DFT results

According to PET-MAD, by classical dynamics, monoclinic ZnBeAlF$_{7}$ (P2$_{1}$/m) (element: Zn, temperature: 600, vacancies: 2) (remark: an upper limit) has a log10 of Zn's tracer diffusion coefficient (or its upper limit) at 600 K with 2% of its sites empty, in dynamics under a universal potential of -7.20 cm²/s and a log10 of Zn's ionic conductivity (or its upper limit) at 600 K with 2% of its sites empty, in dynamics under a universal potential of -2.18 S/cm.